crystal & symmetry & case & method & remark & quadrupole interaction constant eQV_zz/h for zirconium-91 [MHz] & quadrupolar asymmetry parameter η$_{Q}$ & atomic spin population (Voronoi partitioning) [electrons] & s contribution to the site's PAW-sphere spin magnetisation [electrons] & p-projected spin magnetization within the atom's PAW sphere [electrons] & d-projected spin magnetization within the atom's PAW sphere [electrons] \\
\hline
monoclinic zirconium dioxide & No. 14 & fluorine–gallium defect pair ($\mathrm{F_{O}}$–$\mathrm{Ga_{Zr}}$), charge +1, spin 1/2, on the O site with 3 Zr at a mean 2.09 Å, about C1 symmetry, nucleus: Zr with 7 O at 2.03 to 2.30 Å, 2.3 Å from the atom with the most spin & HSE06 & a lower, rearranged state exists & -30.1 & 0.75 & -0.010 & -0.002 & -0.001 & -0.007 \\